Crystal  System  Theory  Remark  Result
4H-silicon carbide  B-for-Si substitution, on the 2b site with 4 C neighbours at a mean 1.89 Å  HSE06  not checked against measurements  most positive thermodynamically stable charge state 0.00 e; lowest stable charge state -1 e
amorphous indium gallium zinc oxide with an atomic ratio of In:Ga:Zn = 4:2:3  O atom (bonded to 2 In and 1 Ga; 2.73 Å from the defect) at interstitial H (charge -1; as H on metal; nearest metals In at 1.8 Å, In at 2.0 Å, Ga at 2.8 Å, Zn at 3.3 Å and Zn at 3.4 Å)  r²SCAN  such values missed their lab check; a learned potential made the glass; usually not the lowest form at this charge; includes a lasting rearrangement of the glass  ¹⁷O QCC (C_Q) 5.10 MHz; quadrupole asymmetry parameter η 0.11
isolated neutral V–Cu atom pair  lowest electronic state found, spin-unrestricted  scalar-relativistic r2SCAN  -  expectation value of the S² operator with the atoms 1.8 Å apart 6.03; expectation value of the S² operator with the atoms 2 Å apart 6.04
bare Si(100), with buckled dimers (p(2×2))  Si atom (in C6H16NSi; bonded to 2 H and N, and to Si of the surface) of reacted SiH3(NiPr2) (split into C6H16NSi (on Si) and H (on Si)), coverage 0.85 per nm²  r2SCAN ΔSCF on r2SCAN+rVV10 geometries  not checked against measurements; other products may be lower  Si 2p3/2 core-electron binding energy shift (ΔCEBE) relative to Si attached to 3 H and N in an isolated SiH3(NiPr2) molecule -0.33 eV; initial-state part of the Si 2p3/2 shift (relative to Si bonded to 3 H and N in gaseous SiH3(NiPr2)) 2.13 eV; final-state (screening) part of the Si 2p3/2 shift (relative to Si bonded to 3 H and N in gaseous SiH3(NiPr2)) -2.46 eV